DFT-LDA predicts that Mg4SSe2Te [Pmm2] has a heat of formation of -1.19 eV per atom.
MS2 predicts that hexagonal AgCu [P-6m2, hexagonal] has a heat of formation of 0.14 eV per atom.
r²SCAN predicts that trigonal Zn2RbCsAs2 [P-3m1, trigonal] has a heat of formation of -0.57 eV per atom.
GGA-PBEsol predicts that rhombohedral ZnBeSe2 [R-3m, rhombohedral] has a heat of formation of -0.35 eV per atom.
DFT-LDA predicts that orthorhombic ordered Hg0.5Zn0.5S [Pmn21, orthorhombic] has a heat of formation of -0.55 eV per atom.
SG4 predicts that cubic SnSr6SiNF [F-43m, cubic] has a heat of formation of -1.06 eV per atom.
HSE gives tetragonal Nb3Ta4 [I4/mmm, tetragonal] a heat of formation of 0.00 eV per atom.
r²SCAN gives V2CGa MAX phase a heat of formation of -0.62 eV per atom.
r²SCAN gives InPOS3 [P1] a heat of formation of -0.90 eV per atom.
HSE predicts that tetragonal SnCd3Se4 [I-42m, tetragonal] has a heat of formation of -0.58 eV per atom.
GGA-PBEsol predicts that orthorhombic SnInRh [Ima2, orthorhombic] has a heat of formation of -0.41 eV per atom.
SevenNet-l3i5 (machine-learned potential) gives LaRhGa [C2/m] (remark: doubtful: it relaxed to a cell whose proportions differ from the given one's by over 8%) a heat of formation of -0.79 eV per atom.
optB86b-vdW predicts that monoclinic PtAlLa2Ge2 [Pc, monoclinic] (remark: doubtful: it includes the strain energy of another functional's geometry) has a heat of formation of -0.91 eV per atom.
HSE gives MoPd6Al [P4/mmm] a heat of formation of -0.43 eV per atom.
GGA-PBEsol predicts that SrPtAs2O8 [C2/m] has a heat of formation of -1.46 eV per atom.
r2SCAN+D3(BJ) predicts that CaZn2O3 [Immm] (remark: doubtful: it includes the strain energy of another functional's geometry) has a heat of formation of -2.12 eV per atom.
BEEF-vdW predicts that rhombohedral TaPbF6 [R-3, rhombohedral] (remark: doubtful: it includes the strain energy of another functional's geometry) has a heat of formation of -2.86 eV per atom.
HSE06+D3(BJ) predicts that CuCdI3 [C2/m] has a heat of formation of -0.77 eV per atom.
rVV10 gives trigonal SnPtTe3S [P3m1, trigonal] a heat of formation of -0.30 eV per atom.
PET-OMat-S (machine-learned potential) predicts that cubic AlAu2Ce [Fm-3m, cubic] has a heat of formation of -0.61 eV per atom.
r²SCAN predicts that hexagonal AlZnCa [P-62m, hexagonal] has a heat of formation of -0.30 eV per atom.
PET-OMAD-S (machine-learned potential) predicts that monoclinic Ti2MoZrSi4 [Pm, monoclinic] has a heat of formation of -0.77 eV per atom.
r2SCAN+SOC gives rhombohedral Zn4CdSe4Te [R3m, rhombohedral] a heat of formation of -0.72 eV per atom.
optB88-vdW predicts that Sn7S2Se2Te3 [C2/m] has a heat of formation of -0.42 eV per atom.